## a bilayer of GaSe-type In2SSe (Se-In-In-S from the bottom) on InSe with its upper layer shifted 7/12 of the cell's long diagonal from AbbA AccA stacking, sites lettered from the bottom, anions in capitals, strained to a common lattice, AbbA BaaB is at 1/3
r²SCAN+rVV10 results
remark: not checked against measurements
energy relative to AbbA BaaB stacking: 11.83 meV per unit cell
interlayer spacing between the facing atomic planes: 3.204 Å
electrostatic potential step (vacuum above minus below): -174.5 mV

## an antiparallel bilayer of GaSe with its upper layer shifted 5/6 of the cell's long diagonal from AbbA AccA stacking, sites lettered from the bottom, anions in capitals, AbbA BaaB is at 1/3
r²SCAN+rVV10 results
remark: not checked against measurements
energy relative to AbbA BaaB stacking: 42.37 meV per unit cell
interlayer spacing between the facing atomic planes: 3.690 Å

## an antiparallel bilayer of GaSe-type AlTe on InSe in AbbA AccA stacking, sites lettered from the bottom, anions in capitals, strained to a common lattice
r²SCAN+rVV10 results
remark: not checked against measurements
energy relative to AbbA BaaB stacking: 79.95 meV per unit cell
interlayer spacing between the facing atomic planes: 4.096 Å
electrostatic potential step (vacuum above minus below): 61.0 mV

## an antiparallel bilayer of InSe in AbbA CbbC stacking, sites lettered from the bottom, anions in capitals
HSE06-D3(BJ) on r²SCAN+rVV10 geometries results
remark: not checked against measurements; sensitive to the layer spacing, which this method didn't relax
energy relative to AbbA BaaB stacking: -9.54 meV per unit cell

## antiparallel bilayer of GaS in AbbA AccA stacking, sites lettered from the bottom, anions in capitals
LDA results
remark: not checked against measurements
energy relative to AbbA BaaB stacking: 51.24 meV per unit cell
interlayer spacing between the facing atomic planes: 3.705 Å